Computed values

- GeTaTe6 in C2/m, no. 12: r2SCAN+rVV10 ρ 7.24 g/cm3, E_compound − E_competing phases 16 meV/atom, cohesive energy Ec 3.62 eV atom⁻¹, D(EF) 0.42 per eV per atom
- D03 Fe3Ga in Fm-3m, no. 225: r2SCAN meta-GGA ρ 8.10 g/cm3, E_compound − E_competing phases 65 meV/atom, cohesive energy Ec 4.27 eV atom⁻¹, D(EF) 1.19 per eV per atom
- Fe4Ni15Sn in P4/mmm, no. 123: r2SCAN meta-GGA ρ 9.06 g/cm3, E_compound − E_competing phases 13 meV/atom, cohesive energy Ec 4.68 eV atom⁻¹, D(EF) 0.56 per eV per atom
- Y4AlSe2 in Cmcm, no. 63: r2SCAN meta-GGA ρ 4.85 g/cm3, E_compound − E_competing phases 34 meV/atom, cohesive energy Ec 4.87 eV atom⁻¹, D(EF) 0.65 per eV per atom
- La4Ti3O12 in R-3, no. 148: r2SCAN meta-GGA ρ 6.32 g/cm3, E_compound − E_competing phases 9 meV/atom, cohesive energy Ec 7.01 eV atom⁻¹
- La5Au3 in P6_3/mcm, no. 193: r2SCAN meta-GGA ρ 8.85 g/cm3, E_compound − E_competing phases 41 meV/atom, cohesive energy Ec 4.40 eV atom⁻¹, D(EF) 0.96 per eV per atom
- VSe2I2 in C2/m: r2SCAN+rVV10 ρ 5.22 g/cm3, E_compound − E_competing phases 45 meV/atom, cohesive energy Ec 3.15 eV atom⁻¹
- Er3CuGeS7 in P6_3, no. 173: r2SCAN+rVV10 ρ 6.06 g/cm3, E_compound − E_competing phases -20 meV/atom; vs experimental value: density 6.0248 g/cm³ (hexagonal, calculated from X-ray cell)
- FeRh6Ga5 in Cmmm, no. 65: r2SCAN meta-GGA ρ 10.50 g/cm3, E_compound − E_competing phases -1 meV/atom, cohesive energy Ec 4.96 eV atom⁻¹, D(EF) 0.31 per eV per atom
- trirutile Li2TiF6: r2SCAN+rVV10 ρ 3.13 g/cm3, E_compound − E_competing phases -59 meV/atom, cohesive energy Ec 5.04 eV atom⁻¹
- TaV2O6 in P4_2/mnm, no. 136: r2SCAN meta-GGA ρ 6.64 g/cm3, E_compound − E_competing phases 8 meV/atom, cohesive energy Ec 6.65 eV atom⁻¹, D(EF) 0.33 per eV per atom
- Hg2Cd3SeS4 in Cm, no. 8: r2SCAN+rVV10 ρ 6.07 g/cm3, E_compound − E_competing phases 25 meV/atom, cohesive energy Ec 2.59 eV atom⁻¹
- Cu8Si in I4/mmm, no. 139: r2SCAN+rVV10 ρ 8.70 g/cm3, E_compound − E_competing phases 15 meV/atom, cohesive energy Ec 4.24 eV atom⁻¹, D(EF) 0.29 per eV per atom
- Mg2Te3O8 in C2/c: r2SCAN meta-GGA ρ 4.92 g/cm3, E_compound − E_competing phases -28 meV/atom, cohesive energy Ec 4.28 eV atom⁻¹
- KV5Se8 in Cm: r2SCAN+rVV10 ρ 5.28 g/cm3, E_compound − E_competing phases -5 meV/atom, cohesive energy Ec 4.45 eV atom⁻¹
- AgHg7In32Se24 in P1, no. 1: r2SCAN+rVV10 ρ 6.55 g/cm3, E_compound − E_competing phases 104 meV/atom, cohesive energy Ec 2.86 eV atom⁻¹, D(EF) 0.11 per eV per atom
- MoPt2 in Immm, no. 71: r2SCAN meta-GGA ρ 17.81 g/cm3, E_compound − E_competing phases -70 meV/atom, cohesive energy Ec 6.03 eV atom⁻¹, D(EF) 0.60 per eV per atom
- Fe48Sn15Ge in Fmm2, no. 42: r2SCAN meta-GGA ρ 8.38 g/cm3, E_compound − E_competing phases 70 meV/atom, cohesive energy Ec 4.26 eV atom⁻¹, D(EF) 0.55 per eV per atom
- ZrNi3Ge2 in C2/m, no. 12: DFT (PBEsol) ρ 8.37 g/cm3, E_compound − E_competing phases 24 meV/atom, D(EF) 0.60 per eV per atom
- Cu3CdNi4V16O48 in C2, no. 5: HSE06 hybrid DFT ρ 3.64 g/cm3, E_compound − E_competing phases 6 meV/atom
- CaTb2Se4 in P2/m, no. 10: r2SCAN+rVV10 ρ 5.69 g/cm3, E_compound − E_competing phases 30 meV/atom
- Zr2AlGe in P2_1/m, no. 11: r2SCAN meta-GGA ρ 6.08 g/cm3, E_compound − E_competing phases 24 meV/atom, cohesive energy Ec 5.48 eV atom⁻¹, D(EF) 0.44 per eV per atom
- BaIrZn2 in Cmcm, no. 63: r2SCAN meta-GGA ρ 8.30 g/cm3, E_compound − E_competing phases 51 meV/atom, cohesive energy Ec 3.36 eV atom⁻¹, D(EF) 0.66 per eV per atom
- Tb2SiO5 in P2_1/c, no. 14: r2SCAN meta-GGA ρ 7.02 g/cm3, E_compound − E_competing phases -37 meV/atom
- LaB2C in R-3m, no spin: r2SCAN meta-GGA ρ 5.52 g/cm3, cohesive energy Ec 6.50 eV atom⁻¹, D(EF) 0.30 per eV per atom
- Fe2SiO4 in Pnma, no. 62: r2SCAN+rVV10 ρ 4.50 g/cm3, E_compound − E_competing phases 103 meV/atom, cohesive energy Ec 5.77 eV atom⁻¹; vs experimental value: density 4.393 g/cm³ (fayalite, at STP)
- Y12Ni6Sn in Im-3, no. 204: r2SCAN meta-GGA ρ 5.54 g/cm3, E_compound − E_competing phases -7 meV/atom, cohesive energy Ec 4.62 eV atom⁻¹, D(EF) 0.86 per eV per atom
- CsTmZnSe3 in Cmcm, no. 63: r2SCAN+rVV10 ρ 5.76 g/cm3, E_compound − E_competing phases -34 meV/atom; vs experimental value: density 5.711 g/cm³ (orthorhombic, 153 K, calculated from X-ray cell)
- Zr5NiSn3 in P6_3/mcm, no. 193: r2SCAN meta-GGA ρ 7.64 g/cm3, E_compound − E_competing phases 27 meV/atom, cohesive energy Ec 5.38 eV atom⁻¹, D(EF) 0.89 per eV per atom
- KAg11V12F72 in C2/m, no. 12: r2SCAN meta-GGA ρ 3.86 g/cm3, E_compound − E_competing phases 11 meV/atom, cohesive energy Ec 4.17 eV atom⁻¹
- PaVB4 in Cmmm, no. 65: r2SCAN meta-GGA ρ 8.76 g/cm3, E_compound − E_competing phases -34 meV/atom, cohesive energy Ec 6.72 eV atom⁻¹, D(EF) 0.35 per eV per atom
- Zr6AuIn in Pm-3, no. 200: r2SCAN meta-GGA ρ 8.28 g/cm3, E_compound − E_competing phases 1 meV/atom, cohesive energy Ec 5.33 eV atom⁻¹, D(EF) 0.89 per eV per atom